Simulation summary

When La2Ag3In (space group Fmmm) is calculated with DFT (r2SCAN), the average Bader charge of La is 1.39 e, the average Bader charge of Ag is -0.75 e and the average Bader charge of In is -0.54 e.
When NdMn2 (space group Ama2) is calculated with DFT (r2SCAN), the average Bader charge of Nd is 1.04 e and the average Bader charge of Mn is -0.52 e.
When Zr6CuP2 (space group P-62m) is calculated with DFT (r2SCAN), the average Bader charge of Zr is 0.97 e, the average Bader charge of Cu is -1.86 e and the average Bader charge of P is -1.98 e.
When LaCoNiGe2 (space group I-4m2) is calculated with DFT (r2SCAN), the average Bader charge of La is 1.53 e, the average Bader charge of Co is -0.15 e, the average Bader charge of Ni is -0.33 e and the average Bader charge of Ge is -0.53 e.
When Ag3PSe4 (space group Pmn2_1) is calculated with DFT (r2SCAN), the average Bader charge of Ag is 0.34 e, the average Bader charge of P is 0.52 e and the average Bader charge of Se is -0.39 e.
We ran DFT (r2SCAN) on Sc6GeP2Se3 (space group C2/m) and found that its average Bader charge of Sc is 1.66 e, its average Bader charge of Ge is -1.89 e, its average Bader charge of P is -1.89 e and its average Bader charge of Se is -1.42 e.
When MnPt6Sb (space group P4/mmm) is calculated with DFT (r2SCAN), the average Bader charge of Mn is 1.13 e, the average Bader charge of Pt is -0.36 e and the average Bader charge of Sb is 1.06 e.
When CsZn2InCl6 (space group C2/c) is calculated with r²SCAN+rVV10, the average Bader charge of Cs is 0.87 e, the average Bader charge of Zn is 1.18 e, the average Bader charge of In is 0.79 e and the average Bader charge of Cl is -0.67 e.
When HfCoIn (space group Cmcm) is calculated with DFT (r2SCAN), the average Bader charge of Hf is 1.44 e, the average Bader charge of Co is -1.20 e and the average Bader charge of In is -0.24 e.
When tetragonal germanium phosphide (space group I4mm) is calculated with DFT (r2SCAN), the average Bader charge of Ge is 0.62 e and the average Bader charge of P is -0.62 e.
We ran r²SCAN+rVV10 on Ra2BrCl3 (space group P-4m2) and found that its average Bader charge of Ra is 1.65 e, its average Bader charge of Br is -0.79 e and its average Bader charge of Cl is -0.84 e.
We ran r²SCAN+rVV10 on KAgBiCl6 (space group C2) and found that its average Bader charge of K is 0.87 e, its average Bader charge of Ag is 0.87 e, its average Bader charge of Bi is 1.76 e and its average Bader charge of Cl is -0.58 e.
We ran DFT (r2SCAN) on cubic trivanadium silicide and found that its average Bader charge of V is 0.50 e and its average Bader charge of Si is -1.49 e.
When ScPd2Al3 (space group P6/mmm) is calculated with DFT (r2SCAN), the average Bader charge of Sc is 1.63 e, the average Bader charge of Pd is -2.62 e and the average Bader charge of Al is 1.20 e.
We ran DFT (r2SCAN) on SrGeN2 (space group P2_1/c) and found that its average Bader charge of Sr is 1.54 e, its average Bader charge of Ge is 1.95 e and its average Bader charge of N is -1.75 e.
When BaNi2(PO4)2 (space group R-3) is calculated with r²SCAN+U, the average Bader charge of Ba is 1.71 e, the average Bader charge of Ni is 1.40 e, the average Bader charge of P is 3.85 e and the average Bader charge of O is -1.53 e.
When Sm3Si2O8Cl (space group Pnma) is calculated with DFT (r2SCAN), the average Bader charge of Sm is 2.26 e, the average Bader charge of Si is 3.31 e, the average Bader charge of O is -1.58 e and the average Bader charge of Cl is -0.77 e.
When Y3Ga8Al3 (space group Immm) is calculated with DFT (r2SCAN), the average Bader charge of Y is 1.55 e, the average Bader charge of Ga is -0.77 e and the average Bader charge of Al is 0.49 e.
When Au5GeSb4 (space group I4/mmm) is calculated with DFT (r2SCAN), the average Bader charge of Au is -0.56 e, the average Bader charge of Ge is 0.48 e and the average Bader charge of Sb is 0.58 e.
We ran DFT (r2SCAN) on LaInGe2 (space group P4_2mc) and found that its average Bader charge of La is 1.42 e, its average Bader charge of In is 0.01 e and its average Bader charge of Ge is -0.72 e.
We ran r²SCAN+rVV10 on Cs3HoEr2S6 (space group C2/m) and found that its average Bader charge of Cs is 0.78 e, its average Bader charge of Ho is 1.98 e, its average Bader charge of Er is 1.98 e and its average Bader charge of S is -1.38 e.
We ran DFT (r2SCAN) on CaLaPd2 (space group P4/mmm) and found that its average Bader charge of Ca is 1.35 e, its average Bader charge of La is 1.38 e and its average Bader charge of Pd is -1.37 e.
When La4Sb2PN2 (space group C2/m) is calculated with r²SCAN+rVV10, the average Bader charge of La is 1.73 e, the average Bader charge of Sb is -0.95 e, the average Bader charge of P is -1.71 e and the average Bader charge of N is -1.65 e.
We ran DFT (r2SCAN) on PdAu6In2 (space group C2/m) and found that its average Bader charge of Pd is -0.21 e, its average Bader charge of Au is -0.26 e and its average Bader charge of In is 0.89 e.